DFT results

Crystal; Space group; Case; Functional; Remark; Result
MgO; Fm-3m; C on O's site next to a vacancy of O, in the lowest form on its migration path; r2SCAN; "the supercell may bias an open shell's anisotropy; not checked against measurements"; "lowest principal value of the elastic dipole (positive if it expands the crystal) (charge 0) 7.8 eV; middle principal value of the elastic dipole (positive if it expands the crystal) (charge 0) 8.2 eV; highest principal value of the elastic dipole (positive if it expands the crystal) (charge 0) 14.3 eV"
otherwise H-passivated Ge(110) surface; -; "reaction SiH3* + H* → SiH2* + H2(g) (elimination from an adsorbed fragment; the group's H leaves with the other site's H) at two bonded surface atoms (Ge-SiH3 and Ge-H), A = 1.36 nm² per surface cell"; rev-vdW-DF2//r²SCAN+rVV10; "not checked against measurements; other bonds change too"; reverse barrier (from the adsorbed products) 0.77 eV
gas-phase addition Ta((CH3)3CN)(N(CH3)2)3 + SiH4 → TaH(SiH3NC(CH3)3)(N(CH3)2)3; -; -; ωB97X-D3(BJ); -; "Hirshfeld charge on the Ta in the product 0.61 e; Hirshfeld charge on the Si in the product 0.32 e"
monoclinic (P21/c) ZrO2 with Mg on 3.12% of the cation sites and compensating vacancies on 1.56% of the O sites; -; clamped to the polar phase's (111) plane at +2% biaxial strain, in its own lowest orientation, one quasi-random Zr31MgO63 cell; LDA; not checked against measurements; "mean static permittivity (at fixed strain) 20.6; static permittivity normal to the film (at fixed strain, with its long axis at about 55° to the film's normal, its twofold axis at about 55° to the film's normal and the normal within its obtuse angle) 20.9; mean optical permittivity 5.37; lowest principal static permittivity (at fixed strain) 18.3; middle principal static permittivity (at fixed strain) 21.4; highest principal static permittivity (at fixed strain) 22.0"